Simulation summary

We ran G0W0@ωB97X-D3(BJ)//ωB97X-D3(BJ) on gaseous HfCl2(NH2)2 (name: diamidodichlorohafnium) (remark: not checked against measurements) and found that its E$_B$ of occupied level 1 (numbered from the HOMO, degenerate levels grouped) is 10.1 eV, its E$_B$ of occupied level 2 (numbered from the HOMO, degenerate levels grouped) is 10.5 eV, its E$_B$ of occupied level 3 (numbered from the HOMO, degenerate levels grouped) is 11.6 eV, its E$_B$ of occupied level 4 (numbered from the HOMO, degenerate levels grouped) is 11.9 eV, its E$_B$ of occupied level 5 (numbered from the HOMO, degenerate levels grouped) is 12.1 eV and its E$_B$ of occupied level 6 (numbered from the HOMO, degenerate levels grouped) is 12.6 eV. We ran G0W0@ωB97X-D3(BJ)//ωB97X-D3(BJ) on gaseous CoF (name: cobalt monofluoride) (remark: not checked against measurements; a ground state's spin is unsure; spin-contaminated) and found that its E$_B$ of occupied level 1 (numbered from the HOMO, degenerate levels grouped) is 8.0 eV, its E$_B$ of occupied level 2 (numbered from the HOMO, degenerate levels grouped) is 9.6 eV, its E$_B$ of occupied level 3 (numbered from the HOMO, degenerate levels grouped) is 10.5 eV, its E$_B$ of occupied level 4 (numbered from the HOMO, degenerate levels grouped) is 11.1 eV, its E$_B$ of occupied level 5 (numbered from the HOMO, degenerate levels grouped) is 11.9 eV and its E$_B$ of occupied level 6 (numbered from the HOMO, degenerate levels grouped) is 12.8 eV. We ran G0W0@ωB97X-D3(BJ)//ωB97X-D3(BJ) on gaseous SnFI2 (name: fluorodiiodotin) (remark: not checked against measurements) and found that its E$_B$ of occupied level 1 (numbered from the HOMO, degenerate levels grouped) is 9.1 eV, its E$_B$ of occupied level 2 (numbered from the HOMO, degenerate levels grouped) is 10.2 eV, its E$_B$ of occupied level 3 (numbered from the HOMO, degenerate levels grouped) is 10.4 eV, its E$_B$ of occupied level 4 (numbered from the HOMO, degenerate levels grouped) is 10.6 eV, its E$_B$ of occupied level 5 (numbered from the HOMO, degenerate levels grouped) is 11.0 eV and its E$_B$ of occupied level 6 (numbered from the HOMO, degenerate levels grouped) is 11.4 eV. When gaseous GeH2(AsH3) (name: (arsine)dihydridogermanium) is calculated with G0W0@ωB97X-D3(BJ)//ωB97X-D3(BJ), the E$_B$ of occupied level 1 (numbered from the HOMO, degenerate levels grouped) is 8.3 eV, the E$_B$ of occupied level 2 (numbered from the HOMO, degenerate levels grouped) is 10.8 eV, the E$_B$ of occupied level 3 (numbered from the HOMO, degenerate levels grouped) is 11.1 eV, the E$_B$ of occupied level 4 (numbered from the HOMO, degenerate levels grouped) is 14.3 eV and the E$_B$ of occupied level 5 (numbered from the HOMO, degenerate levels grouped) is 16.7 eV. When gaseous GaEtCl2 (name: dichloro(ethyl)gallium) is calculated with G0W0@ωB97X-D3(BJ)//ωB97X-D3(BJ), the E$_B$ of occupied level 1 (numbered from the HOMO, degenerate levels grouped) is 10.8 eV. We ran G0W0@ωB97X-D3(BJ)//ωB97X-D3(BJ) on gaseous n-C3F7 (name: heptafluoropropyl radical) (remark: not checked against measurements) and found that its E$_B$ of occupied level 1 (numbered from the HOMO, degenerate levels grouped) is 10.6 eV, its E$_B$ of occupied level 2 (numbered from the HOMO, degenerate levels grouped) is 14.1 eV, its E$_B$ of occupied level 3 (numbered from the HOMO, degenerate levels grouped) is 14.4 eV, its E$_B$ of occupied level 4 (numbered from the HOMO, degenerate levels grouped) is 15.8 eV, its E$_B$ of occupied level 5 (numbered from the HOMO, degenerate levels grouped) is 16.1 eV and its E$_B$ of occupied level 6 (numbered from the HOMO, degenerate levels grouped) is 16.6 eV. When gaseous Cr(CO)4(SMe2) (name: tetracarbonyl(dimethyl sulfide)chromium) is calculated with G0W0@ωB97X-D3(BJ)//ωB97X-D3(BJ) (remark: not checked against measurements), the E$_B$ of occupied level 1 (numbered from the HOMO, degenerate levels grouped) is 7.1 eV, the E$_B$ of occupied level 2 (numbered from the HOMO, degenerate levels grouped) is 7.4 eV, the E$_B$ of occupied level 3 (numbered from the HOMO, degenerate levels grouped) is 10.3 eV, the E$_B$ of occupied level 4 (numbered from the HOMO, degenerate levels grouped) is 12.8 eV, the E$_B$ of occupied level 5 (numbered from the HOMO, degenerate levels grouped) is 13.4 eV and the E$_B$ of occupied level 6 (numbered from the HOMO, degenerate levels grouped) is 13.5 eV. We ran G0W0@ωB97X-D3(BJ)//ωB97X-D3(BJ) on gaseous GaMeF (name: fluoro(methyl)gallium) (remark: not checked against measurements) and found that its E$_B$ of occupied level 1 (numbered from the HOMO, degenerate levels grouped) is 8.4 eV, its E$_B$ of occupied level 2 (numbered from the HOMO, degenerate levels grouped) is 11.6 eV, its E$_B$ of occupied level 3 (numbered from the HOMO, degenerate levels grouped) is 12.5 eV, its E$_B$ of occupied level 4 (numbered from the HOMO, degenerate levels grouped) is 13.5 eV, its E$_B$ of occupied level 5 (numbered from the HOMO, degenerate levels grouped) is 13.7 eV and its E$_B$ of occupied level 6 (numbered from the HOMO, degenerate levels grouped) is 14.6 eV. When gaseous Cu(nacnac)(PF3) (name: (N,N'-dimethyl-2,4-pentanediiminato)(trifluorophosphine)copper) is calculated with G0W0@ωB97X-D3(BJ)//ωB97X-D3(BJ) (remark: not checked against measurements), the E$_B$ of occupied level 1 (numbered from the HOMO, degenerate levels grouped) is 7.0 eV, the E$_B$ of occupied level 2 (numbered from the HOMO, degenerate levels grouped) is 8.1 eV, the E$_B$ of occupied level 3 (numbered from the HOMO, degenerate levels grouped) is 9.0 eV, the E$_B$ of occupied level 4 (numbered from the HOMO, degenerate levels grouped) is 9.2 eV, the E$_B$ of occupied level 5 (numbered from the HOMO, degenerate levels grouped) is 9.6 eV and the E$_B$ of occupied level 6 (numbered from the HOMO, degenerate levels grouped) is 10.0 eV. We ran G0W0@ωB97X-D3(BJ)//ωB97X-D3(BJ) on gaseous AlCl2(hfac) (name: dichloro(hexafluoroacetylacetonato)aluminium) and found that its E$_B$ of occupied level 1 (numbered from the HOMO, degenerate levels grouped) is 11.2 eV. We ran G0W0@ωB97X-D3(BJ)//ωB97X-D3(BJ) on gaseous La(NH2)3 (name: triamidolanthanum) (remark: not checked against measurements) and found that its E$_B$ of occupied level 1 (numbered from the HOMO, degenerate levels grouped) is 8.3 eV, its E$_B$ of occupied level 2 (numbered from the HOMO, degenerate levels grouped) is 8.8 eV, its E$_B$ of occupied level 3 (numbered from the HOMO, degenerate levels grouped) is 10.8 eV, its E$_B$ of occupied level 4 (numbered from the HOMO, degenerate levels grouped) is 11.6 eV, its E$_B$ of occupied level 5 (numbered from the HOMO, degenerate levels grouped) is 14.9 eV and its E$_B$ of occupied level 6 (numbered from the HOMO, degenerate levels grouped) is 23.4 eV. We ran G0W0@ωB97X-D3(BJ)//ωB97X-D3(BJ) on gaseous BBr2(SH) (name: dibromo(sulfanyl)borane) and found that its E$_B$ of occupied level 1 (numbered from the HOMO, degenerate levels grouped) is 10.6 eV, its E$_B$ of occupied level 2 (numbered from the HOMO, degenerate levels grouped) is 10.7 eV, its E$_B$ of occupied level 3 (numbered from the HOMO, degenerate levels grouped) is 11.2 eV, its E$_B$ of occupied level 4 (numbered from the HOMO, degenerate levels grouped) is 12.7 eV, its E$_B$ of occupied level 5 (numbered from the HOMO, degenerate levels grouped) is 12.8 eV and its E$_B$ of occupied level 6 (numbered from the HOMO, degenerate levels grouped) is 13.8 eV. When gaseous B(CF3)3 (name: tris(trifluoromethyl)borane) is calculated with G0W0@ωB97X-D3(BJ)//ωB97X-D3(BJ), the E$_B$ of occupied level 1 (numbered from the HOMO, degenerate levels grouped) is 13.9 eV, the E$_B$ of occupied level 2 (numbered from the HOMO, degenerate levels grouped) is 16.0 eV, the E$_B$ of occupied level 3 (numbered from the HOMO, degenerate levels grouped) is 16.0 eV, the E$_B$ of occupied level 4 (numbered from the HOMO, degenerate levels grouped) is 16.6 eV and the E$_B$ of occupied level 5 (numbered from the HOMO, degenerate levels grouped) is 17.6 eV. When gaseous Si(NMe2)2 (name: bis(dimethylamido)silicon) is calculated with G0W0@ωB97X-D3(BJ)//ωB97X-D3(BJ), the E$_B$ of occupied level 1 (numbered from the HOMO, degenerate levels grouped) is 8.0 eV, the E$_B$ of occupied level 2 (numbered from the HOMO, degenerate levels grouped) is 8.9 eV, the E$_B$ of occupied level 3 (numbered from the HOMO, degenerate levels grouped) is 9.5 eV, the E$_B$ of occupied level 4 (numbered from the HOMO, degenerate levels grouped) is 12.2 eV, the E$_B$ of occupied level 5 (numbered from the HOMO, degenerate levels grouped) is 13.1 eV and the E$_B$ of occupied level 6 (numbered from the HOMO, degenerate levels grouped) is 13.9 eV. When gaseous WO2Et2 (name: diethyldioxotungsten) is calculated with G0W0@ωB97X-D3(BJ)//ωB97X-D3(BJ) (remark: not checked against measurements), the E$_B$ of occupied level 1 (numbered from the HOMO, degenerate levels grouped) is 10.3 eV, the E$_B$ of occupied level 2 (numbered from the HOMO, degenerate levels grouped) is 10.9 eV, the E$_B$ of occupied level 3 (numbered from the HOMO, degenerate levels grouped) is 11.1 eV, the E$_B$ of occupied level 4 (numbered from the HOMO, degenerate levels grouped) is 12.2 eV, the E$_B$ of occupied level 5 (numbered from the HOMO, degenerate levels grouped) is 12.5 eV and the E$_B$ of occupied level 6 (numbered from the HOMO, degenerate levels grouped) is 13.2 eV. When gaseous SnMe3(CF3) (name: trimethyl(trifluoromethyl)tin) is calculated with G0W0@ωB97X-D3(BJ)//ωB97X-D3(BJ), the E$_B$ of occupied level 1 (numbered from the HOMO, degenerate levels grouped) is 10.7 eV. When gaseous SiH2(SMe2) (name: (dimethyl sulfide)dihydridosilicon) is calculated with G0W0@ωB97X-D3(BJ)//ωB97X-D3(BJ), the E$_B$ of occupied level 1 (numbered from the HOMO, degenerate levels grouped) is 7.7 eV, the E$_B$ of occupied level 2 (numbered from the HOMO, degenerate levels grouped) is 10.4 eV, the E$_B$ of occupied level 3 (numbered from the HOMO, degenerate levels grouped) is 10.9 eV, the E$_B$ of occupied level 4 (numbered from the HOMO, degenerate levels grouped) is 12.6 eV, the E$_B$ of occupied level 5 (numbered from the HOMO, degenerate levels grouped) is 13.8 eV and the E$_B$ of occupied level 6 (numbered from the HOMO, degenerate levels grouped) is 15.3 eV. When gaseous WF6(NHMe2) (name: (dimethylamine)hexafluorotungsten) is calculated with G0W0@ωB97X-D3(BJ)//ωB97X-D3(BJ) (remark: not checked against measurements), the E$_B$ of occupied level 1 (numbered from the HOMO, degenerate levels grouped) is 12.2 eV, the E$_B$ of occupied level 2 (numbered from the HOMO, degenerate levels grouped) is 13.6 eV, the E$_B$ of occupied level 3 (numbered from the HOMO, degenerate levels grouped) is 13.9 eV, the E$_B$ of occupied level 4 (numbered from the HOMO, degenerate levels grouped) is 14.3 eV, the E$_B$ of occupied level 5 (numbered from the HOMO, degenerate levels grouped) is 14.3 eV and the E$_B$ of occupied level 6 (numbered from the HOMO, degenerate levels grouped) is 14.3 eV. We ran G0W0@ωB97X-D3(BJ)//ωB97X-D3(BJ) on gaseous SiH(OSiH3) (name: hydrido(siloxo)silicon) and found that its E$_B$ of occupied level 1 (numbered from the HOMO, degenerate levels grouped) is 9.2 eV, its E$_B$ of occupied level 2 (numbered from the HOMO, degenerate levels grouped) is 12.2 eV, its E$_B$ of occupied level 3 (numbered from the HOMO, degenerate levels grouped) is 12.2 eV, its E$_B$ of occupied level 4 (numbered from the HOMO, degenerate levels grouped) is 13.6 eV, its E$_B$ of occupied level 5 (numbered from the HOMO, degenerate levels grouped) is 14.3 eV and its E$_B$ of occupied level 6 (numbered from the HOMO, degenerate levels grouped) is 14.9 eV. When gaseous B(NH2)(NHtBu)2 (name: aminobis(tert-butylamino)borane) is calculated with G0W0@ωB97X-D3(BJ)//ωB97X-D3(BJ), the E$_B$ of occupied level 1 (numbered from the HOMO, degenerate levels grouped) is 8.2 eV, the E$_B$ of occupied level 2 (numbered from the HOMO, degenerate levels grouped) is 8.7 eV, the E$_B$ of occupied level 3 (numbered from the HOMO, degenerate levels grouped) is 10.8 eV, the E$_B$ of occupied level 4 (numbered from the HOMO, degenerate levels grouped) is 11.4 eV, the E$_B$ of occupied level 5 (numbered from the HOMO, degenerate levels grouped) is 12.1 eV and the E$_B$ of occupied level 6 (numbered from the HOMO, degenerate levels grouped) is 12.4 eV. We ran G0W0@ωB97X-D3(BJ)//ωB97X-D3(BJ) on gaseous SnEt (name: ethyltin) (remark: not checked against measurements) and found that its E$_B$ of occupied level 1 (numbered from the HOMO, degenerate levels grouped) is 6.7 eV, its E$_B$ of occupied level 2 (numbered from the HOMO, degenerate levels grouped) is 8.5 eV, its E$_B$ of occupied level 3 (numbered from the HOMO, degenerate levels grouped) is 8.8 eV, its E$_B$ of occupied level 4 (numbered from the HOMO, degenerate levels grouped) is 12.6 eV, its E$_B$ of occupied level 5 (numbered from the HOMO, degenerate levels grouped) is 12.9 eV and its E$_B$ of occupied level 6 (numbered from the HOMO, degenerate levels grouped) is 13.2 eV. When gaseous MoH2F3 (name: trifluorodihydridomolybdenum) is calculated with G0W0@ωB97X-D3(BJ)//ωB97X-D3(BJ) (remark: not checked against measurements), the E$_B$ of occupied level 1 (numbered from the HOMO, degenerate levels grouped) is 9.7 eV, the E$_B$ of occupied level 2 (numbered from the HOMO, degenerate levels grouped) is 11.0 eV, the E$_B$ of occupied level 3 (numbered from the HOMO, degenerate levels grouped) is 11.3 eV, the E$_B$ of occupied level 4 (numbered from the HOMO, degenerate levels grouped) is 14.6 eV, the E$_B$ of occupied level 5 (numbered from the HOMO, degenerate levels grouped) is 14.8 eV and the E$_B$ of occupied level 6 (numbered from the HOMO, degenerate levels grouped) is 14.9 eV. When gaseous Re(OMe) (name: methoxorhenium) is calculated with G0W0@ωB97X-D3(BJ)//ωB97X-D3(BJ) (remark: not checked against measurements), the E$_B$ of occupied level 1 (numbered from the HOMO, degenerate levels grouped) is 6.9 eV, the E$_B$ of occupied level 2 (numbered from the HOMO, degenerate levels grouped) is 8.5 eV, the E$_B$ of occupied level 3 (numbered from the HOMO, degenerate levels grouped) is 8.8 eV, the E$_B$ of occupied level 4 (numbered from the HOMO, degenerate levels grouped) is 9.2 eV, the E$_B$ of occupied level 5 (numbered from the HOMO, degenerate levels grouped) is 9.6 eV and the E$_B$ of occupied level 6 (numbered from the HOMO, degenerate levels grouped) is 11.1 eV. We ran G0W0@ωB97X-D3(BJ)//ωB97X-D3(BJ) on gaseous ReO2(OH) (name: hydroxodioxorhenium) (remark: not checked against measurements) and found that its E$_B$ of occupied level 1 (numbered from the HOMO, degenerate levels grouped) is 9.4 eV, its E$_B$ of occupied level 2 (numbered from the HOMO, degenerate levels grouped) is 12.2 eV, its E$_B$ of occupied level 3 (numbered from the HOMO, degenerate levels grouped) is 12.9 eV, its E$_B$ of occupied level 4 (numbered from the HOMO, degenerate levels grouped) is 13.0 eV, its E$_B$ of occupied level 5 (numbered from the HOMO, degenerate levels grouped) is 14.1 eV and its E$_B$ of occupied level 6 (numbered from the HOMO, degenerate levels grouped) is 14.3 eV. We ran G0W0@ωB97X-D3(BJ)//ωB97X-D3(BJ) on gaseous Mo(O)MeCl (name: chloro(methyl)oxomolybdenum) (remark: not checked against measurements) and found that its E$_B$ of occupied level 1 (numbered from the HOMO, degenerate levels grouped) is 9.3 eV, its E$_B$ of occupied level 2 (numbered from the HOMO, degenerate levels grouped) is 9.4 eV, its E$_B$ of occupied level 3 (numbered from the HOMO, degenerate levels grouped) is 10.7 eV, its E$_B$ of occupied level 4 (numbered from the HOMO, degenerate levels grouped) is 10.9 eV, its E$_B$ of occupied level 5 (numbered from the HOMO, degenerate levels grouped) is 11.9 eV and its E$_B$ of occupied level 6 (numbered from the HOMO, degenerate levels grouped) is 11.9 eV. When gaseous AlH2(SMe) (name: dihydrido(methanethiolato)aluminium) is calculated with G0W0@ωB97X-D3(BJ)//ωB97X-D3(BJ), the E$_B$ of occupied level 1 (numbered from the HOMO, degenerate levels grouped) is 9.6 eV. When gaseous VOCl3 (name: trichlorooxovanadium) is calculated with G0W0@ωB97X-D3(BJ)//ωB97X-D3(BJ) (remark: not checked against measurements), the E$_B$ of occupied level 1 (numbered from the HOMO, degenerate levels grouped) is 12.0 eV, the E$_B$ of occupied level 2 (numbered from the HOMO, degenerate levels grouped) is 12.1 eV, the E$_B$ of occupied level 3 (numbered from the HOMO, degenerate levels grouped) is 12.9 eV, the E$_B$ of occupied level 4 (numbered from the HOMO, degenerate levels grouped) is 13.2 eV, the E$_B$ of occupied level 5 (numbered from the HOMO, degenerate levels grouped) is 13.9 eV and the E$_B$ of occupied level 6 (numbered from the HOMO, degenerate levels grouped) is 14.2 eV. When gaseous SnH2(OMe)2 (name: dihydridodimethoxotin) is calculated with G0W0@ωB97X-D3(BJ)//ωB97X-D3(BJ), the E$_B$ of occupied level 1 (numbered from the HOMO, degenerate levels grouped) is 10.3 eV. We ran G0W0@ωB97X-D3(BJ)//ωB97X-D3(BJ) on gaseous Hnacnac (name: N,N'-dimethyl-2,4-pentanediimine (enamine)) and found that its E$_B$ of occupied level 1 (numbered from the HOMO, degenerate levels grouped) is 7.2 eV, its E$_B$ of occupied level 2 (numbered from the HOMO, degenerate levels grouped) is 8.9 eV, its E$_B$ of occupied level 3 (numbered from the HOMO, degenerate levels grouped) is 9.9 eV, its E$_B$ of occupied level 4 (numbered from the HOMO, degenerate levels grouped) is 11.5 eV, its E$_B$ of occupied level 5 (numbered from the HOMO, degenerate levels grouped) is 12.3 eV and its E$_B$ of occupied level 6 (numbered from the HOMO, degenerate levels grouped) is 13.0 eV. We ran G0W0@ωB97X-D3(BJ)//ωB97X-D3(BJ) on gaseous PdH(hfac) (name: (hexafluoroacetylacetonato)hydridopalladium) (remark: not checked against measurements) and found that its E$_B$ of occupied level 1 (numbered from the HOMO, degenerate levels grouped) is 9.8 eV, its E$_B$ of occupied level 2 (numbered from the HOMO, degenerate levels grouped) is 10.2 eV, its E$_B$ of occupied level 3 (numbered from the HOMO, degenerate levels grouped) is 11.0 eV, its E$_B$ of occupied level 4 (numbered from the HOMO, degenerate levels grouped) is 11.2 eV, its E$_B$ of occupied level 5 (numbered from the HOMO, degenerate levels grouped) is 11.4 eV and its E$_B$ of occupied level 6 (numbered from the HOMO, degenerate levels grouped) is 12.8 eV. We ran G0W0@ωB97X-D3(BJ)//ωB97X-D3(BJ) on gaseous VBr4 (name: vanadium tetrabromide) (remark: not checked against measurements) and found that its E$_B$ of occupied level 1 (numbered from the HOMO, degenerate levels grouped) is 9.4 eV, its E$_B$ of occupied level 2 (numbered from the HOMO, degenerate levels grouped) is 10.7 eV, its E$_B$ of occupied level 3 (numbered from the HOMO, degenerate levels grouped) is 11.9 eV, its E$_B$ of occupied level 4 (numbered from the HOMO, degenerate levels grouped) is 12.0 eV, its E$_B$ of occupied level 5 (numbered from the HOMO, degenerate levels grouped) is 12.2 eV and its E$_B$ of occupied level 6 (numbered from the HOMO, degenerate levels grouped) is 12.3 eV. When gaseous MoFCl5 (name: pentachlorofluoromolybdenum) is calculated with G0W0@ωB97X-D3(BJ)//ωB97X-D3(BJ) (remark: not checked against measurements), the E$_B$ of occupied level 1 (numbered from the HOMO, degenerate levels grouped) is 11.2 eV, the E$_B$ of occupied level 2 (numbered from the HOMO, degenerate levels grouped) is 11.5 eV, the E$_B$ of occupied level 3 (numbered from the HOMO, degenerate levels grouped) is 11.9 eV, the E$_B$ of occupied level 4 (numbered from the HOMO, degenerate levels grouped) is 12.3 eV, the E$_B$ of occupied level 5 (numbered from the HOMO, degenerate levels grouped) is 12.8 eV and the E$_B$ of occupied level 6 (numbered from the HOMO, degenerate levels grouped) is 13.8 eV.